Simulation summary

When the As_Ga–B_Ga pair in zinc blende gallium(III) arsenide (charge +1, spin 1/2, about Cs symmetry, nucleus: As with 1 As at 2.49 Å and 3 Ga at 2.49 Å, 4.15 Å from the atom with the most spin, mean of 2 alike) is calculated with HSE06 hybrid DFT (remark: the isotropic part lacks core polarization; in a test radical the isotropic part was over 25% off the all-electron value), the isotropic ⁷⁵As hyperfine coupling a is 35.0 MHz and the axial ⁷⁵As hyperfine coupling b (A∥ = a + 2b) is 27.1 MHz.